With r²SCAN+rVV10 with HSE06 band edges, we obtain for a film of AlGa3N4(010) [wurtzite (11-20)] on orthorhombic perovskite BaTiO3(010) a valence band lineup (film measured from the substrate) of 1.46 eV and a conduction band lineup (film measured from the substrate) of 1.67 eV.

With r²SCAN+rVV10 with HSE06 band edges, we obtain for a film of t-ZrO2(101) on BaPdS2(110) a valence band lineup (film measured from the substrate) of -2.98 eV and a conduction band lineup (film measured from the substrate) of 1.51 eV.

With r²SCAN+rVV10 with HSE06 band edges, we obtain for a film of PrN(100) on GaAs(100) (remark: 4f levels left out) a valence band lineup (film measured from the substrate) of -0.379 eV and a conduction band lineup (film measured from the substrate) of -1.27 eV.

Calculations on a film of cubic LaAlO3(110) on BiOF(001), fit 2 with r²SCAN+rVV10 with HSE06 band edges yield a valence band lineup (film measured from the substrate) of 0.639 eV and a conduction band lineup (film measured from the substrate) of 1.30 eV.